r2SCAN predicts that a cubic TaAg$_{3}$Te$_{4}$(311) slab [P-43m] (remark: may be polar) has a surface energy of 0.4 J/m².

PBEsol gives a cubic InLi(110) slab [Fd-3m] a surface energy of 0.6 J/m².

r2SCAN predicts that the (203) surface of SrZr2N3 [Pnma] has a surface energy of 0.8 J/m².

r2SCAN predicts that the (101) surface of NbAu [P4/nmm] has a surface energy of 1.8 J/m².

r²SCAN+rVV10 gives an α-quartz BeF$_{2}$(01-12) slab [P3$_{1}$21] a surface energy of 0.9 J/m².

r2SCAN predicts that the (102) surface of C11b NbSi2 [I4/mmm] has a surface energy of 1.9 J/m².

r2SCAN gives an orthorhombic V$_{3}$Zr$_{2}$Si$_{4}$(121) slab [Pnma] a surface energy of 2.3 J/m².

r2SCAN predicts that an orthorhombic BaLiN(201) slab [Pnma] has a surface energy of 0.5 J/m².